Simulation summary

Sc₃MoN₄ (P2/c) | r²SCAN | density of states within about 0.4 eV of the Fermi energy: 0.186 states/eV per atom
W₂MoReSe₈ (Imm2), +1% biaxial strain in the (010) plane | r²SCAN+D3(BJ) | density of states within about 0.4 eV of the Fermi energy: 0.233 states/eV per atom | strain energy: 2.339 meV/atom | mean in-plane stress (negative in compression): 1.727 GPa
PbSi₆C₃Ge₄ (R3m) | HSE06 | density of states within about 0.4 eV of the Fermi energy: 0.050 states/eV per atom
FeNi₄PdSb (P4/mmm) | optPBE-vdW | density of states within about 0.4 eV of the Fermi energy: 0.670 states/eV per atom | largest on-site spin moment: 3.043 Bohr magnetons